DFT results

Within r²SCAN with HSE06 band edges, a Pb monovacancy (V_Pb) in dicalcium plumbide [Pnma] is found to have a transition level above valence band (+1/0) of 0.21 eV and a transition level below conduction band (+1/0) of 0.15 eV.
S interstitial migration in Sc3AsS2 [P-3m1] (path: the easiest) was studied in r²SCAN on a learned potential's paths, where its migration barrier equals 0.68 eV.
Within r²SCAN with HSE06 band edges, antisite Si on the N sublattice (Si_N) in chalcopyrite beryllium silicon nitride is found to have a unpaired electrons (charge +3) of 0.00, a unpaired electrons (charge +2) of 1, a unpaired electrons (charge +1) of 2, a unpaired electrons (charge 0) of 1 and a unpaired electrons (charge -1) of 0.00.
Within r²SCAN+rVV10, NaAg2RuBr8 [P2/m] is found to have a volume of 26.8 Å³/atom.
PrVGe3 (10-11) [P63/mmc] (outermost layer a half-occupied layer of Ge, subsurface V and, on the other side, outermost layer a half-occupied layer of Ge, subsurface Ge) was studied in DFT-r2SCAN, where its mean surface energy equals 1.32 J/m² and its mean tensile surface stress averaged over directions equals 1.6 N/m.
Within r²SCAN with HSE06 band edges, a N-on-O substitution (N_O) in pyrite-type tin(IV) oxide [Pa-3] (growth conditions giving the lowest defect formation energy) (remark: further charges may be stable) is found to have a formation energy with Fermi level in mid gap of 2.44 eV.
Within r²SCAN+U, rubidium vanadyl phosphate (001) [P212121] (outermost layer O, subsurface 2 O, from the bulk band edges) is found to have an ionization energy of 6.60 eV.
Within r²SCAN with HSE06 band edges, antisite K on the Zr sublattice (K_Zr) in K2Zr(BO3)2 [R-3m] (remark: further charges may be stable) is found to have a unpaired electrons (charge -2) of 1 and a unpaired electrons (charge -3) of 0.00.
SrCu2GeS4 (10-10) [P3221] (outermost layer a half-occupied layer of S, subsurface S and Cu, from the bulk band edges) was studied in DFT-HSE06, where its electron affinity equals 3.24 eV.
Within DFT-r2SCAN, LaSnO (100) [P4/nmm] (outermost layer a half-occupied layer of LaSnO, subsurface LaSnO) is found to have a surface energy of 0.77 J/m2.
Re on In's site in zinc-blende InAs [F-43m] (in the growth that favours it most) was studied in r²SCAN+rVV10 with HSE06 band edges, where its formation energy with Fermi level at valence band top (charge +3) equals 2.73 eV, its formation energy with Fermi level at valence band top (charge +2) equals 2.06 eV, its formation energy with Fermi level at valence band top (charge +1) equals 2.19 eV, its formation energy with Fermi level at valence band top (charge 0) equals 2.57 eV and its formation energy with Fermi level at valence band top (charge -1) equals 3.63 eV.
C14H14Cl2N4Pb (001) [P2/c] (outermost layer Cl (out of CCl), subsurface H, Pb, C, NH, CCl and H and, on the other side, outermost layer H, subsurface C, NH, C (out of CCl), 2 H, CH, C, H, C, H, CN, C, C, CN, H, C, H, C, CH, 2 H, CCl, NH, C, H, Pb, H, C, NH, CCl and 2 H) was studied in r²SCAN+rVV10, where its mean surface energy equals 0.16 J/m² and its mean tensile surface stress averaged over directions equals 0.1 N/m.